First-principles data

At the MACE-MPA-0 (machine-learned potential) level, the neutral silicon vacancy (V_Si) in MoCoSi (space group No. 216) (24-atom supercell, referenced to the pure elements) shows a formation energy of 3.2 eV.
At the RPBE level, the neutral strontium vacancy (V_Sr) in SrAuSi3 (space group No. 107) (25-atom supercell, referenced to the pure elements) (remark: doubtful: it includes the strain energy of another functional's geometry) shows a formation energy of 3.1 eV.
At the PBEsol level, neutral antisite boron on the aluminum sublattice (B_Al) (site 2 of 2) in AlBN2 (space group No. 156) (-2% biaxial strain in the (0001) plane of the ordered structure, 32-atom supercell, referenced to the pure elements) shows a formation energy of -0.3 eV.
At the SevenNet-l3i5 (machine-learned potential) level, a neutral La vacancy in LaTaO4 (space group C2/c) (24-atom cell, from the pure elements) shows a formation energy of 12.3 eV.
According to LDA, the neutral tellurium vacancy (V_Te) (next to 3 Sb) in Ge2SbAsTe5 (space group No. 156) (36-atom supercell, referenced to the pure elements) (remark: doubtful: it includes the strain energy of another functional's geometry) has a formation energy of 1.7 eV.
According to optB86b-vdW, a neutral N interstitial in rock-salt TiN (space group Fm-3m) (54-atom cell, Ti-rich) (remark: doubtful: it includes the strain energy of another functional's geometry) has a formation energy of 9.0 eV.
According to optB88-vdW, a neutral Se vacancy (next to 3 Hf) in Hf3SnSe8 (space group P-3m1) (36-atom cell, from the pure elements) (remark: doubtful: it includes the strain energy of another functional's geometry) has a formation energy of 2.1 eV.
At the PBE level, the neutral indium vacancy (V_In) (site 2 of 2) in In3GaAl2Sb6 (space group No. 115) (24-atom supercell, referenced to the pure elements) shows a formation energy of 2.5 eV.